With r²SCAN shifted to the HSE06 gap, we obtain for Gd2MgO2Se2 [P42/nmc] a refractive index at long wavelengths of 2.29, an electronic permittivity of 5.26, a refractive index at 589 nm of 2.39, a birefringence at long wavelengths of 0.087, a birefringence at 589 nm of 0.106 and a Abbe number of 18. With r²SCAN+rVV10, we obtain for CsKSiOSe2 [P-1] an energy above hull of 42 meV/atom, a cohesive energy of 4.15 eV/atom and a density of 3.56 g/cm³.